{"compound": "clean (001) face of HfO2 in the monoclinic phase", "system": "surface Hf atom (bonded to 6 O, and to C of the adsorbate; 0.8 Å below the adsorbate-free surface's top heavy atom) beside reacted AlEt3 (split into C4H10Al (on Hf and O) and C2H5 (on Hf)), areal coverage of 0.95 per square nanometer", "method": "r2SCAN ΔSCF on r2SCAN+rVV10 geometries", "remark": "its lab check passed, but had no case like this; the surface is metastable, as it has a lower form; its calibration, in a metal, may not carry over; other products may be lower; less sure for a transition metal in a compound", "EB(Hf 4f7/2) (adsorbate-free surface E_vac = 0, calibrated to one experimental line) [eV]": 22.13}
{"compound": "OH-terminated α-cristobalite SiO2(101) with 4.9 single Si-OH groups per nm²", "system": "band of the rock of CH3 bonded to Hf (mixed with the motion of the slab's own bonds; 3 modes per cell) at the reacting site after the step O-H* + Hf(MeCp)2Me(OMe) → O-Hf(MeCp)Me(OMe)* + MeCpH, A_cell = 1.6 nm²", "method": "rev-vdW-DF2", "remark": "not checked against measurements; the product may have lower forms; less sure, as it couples to atoms that were held", "infrared intensity I⊥ (per cell, field perpendicular to the surface plane) [km/mol]": 7.3}